Computed values

Compound & Case & Method & Remark & Energy of the initial state relative to the neutral dangling bond alone, H2 in the gas and a hole at the valence edge of Ge [eV] \\
\hline
a Ge dangling bond (backed by three Ge) near the interface of GeO2 on Ge(001) & 1.5 Å into the Ge from interface 2, total charge +1, reaction: Ge-H + H on an anion → bare Ge + H2 & HISS & one path at one site in one model; the reactants have a lower arrangement; not checked against measurements & -0.91 \\
•Ge≡Ge3 defect near the Al2O3/Ge(001) interface & 0.6 Å into the Ge from interface 2, the lower (001) face of Ge against Al2O3, total charge +1, reaction: Ge-H + H in a bond of the channel → bare Ge + H2 & DFT (r2SCAN) & one path at one site in one model; an end point may not be fully relaxed; the path dips below its start; the reactants have a lower arrangement; not checked against measurements & 0.69 \\